Formula & Symmetry & Case & Theory & Remark & Result \\
\hline
orthorhombic Ru-Pt-Cu-Al compound RuPtCuAl$_{3}$ & Pmm2, #25 & - & PBEsol & - & calculated band gap 0.00 eV \\
C7H3F2N & P21/m & at 2 GPa & rVV10 & doubtful & reciprocal of the direction-averaged inverse hole effective mass 2.521 m_0 \\
tetragonal tin gallium nitride Sn$_{8}$GaN$_{4}$ & I4/m, #87 & - & MACE-MPA-0 (machine-learned potential) & - & E$_{form}$ 0.24 eV/atom \\
Ti2SiWC4 & P3m1 & - & MACE-MPA-0 (machine-learned potential) & - & polycrystalline shear modulus in the Voigt-Reuss-Hill approximation 53.98 GPa; E$_{VRH}$ 145.2 GPa; elastic stiffness coefficient c$_{11}$ 242.2 GPa; elastic stiffness coefficient c$_{12}$ 134.5 GPa; elastic stiffness coefficient c$_{13}$ 104.9 GPa; elastic stiffness coefficient c$_{33}$ 238.3 GPa \\